## Nb8Cu (space group I4/mmm)
HISS results
electronic density of states near the Fermi level (within about 0.2 eV): 0.838 states/eV per atom

## BaEr2PdO5 (space group Immm)
PBEsol+SOC results
electronic density of states near the Fermi level (within about 0.2 eV): 1.267 states/eV per atom
largest local magnetic moment (spin contribution): 2.531 Bohr magnetons
largest single-atom μ$_{orb}$ (magnitude): 4.034 Bohr magnetons

## Nb$_4$Pt$_5$Pd (space group P4/mmm, No. 123)
DFT (PBEsol) results
electronic density of states near the Fermi level (within about 0.2 eV): 0.677 states/eV per atom
arithmetic mean of the Voigt and Reuss shear moduli: 111.0 GPa
E$_{VRH}$: 290.1 GPa
elastic modulus C$_{11}$: 439.9 GPa
elastic modulus C$_{12}$: 115.1 GPa
elastic modulus C$_{13}$: 183.9 GPa

## GaBSbAs (space group Pmm2, No. 25)
r2SCAN meta-GGA results
electronic density of states near the Fermi level (within about 0.2 eV): 0.028 states/eV per atom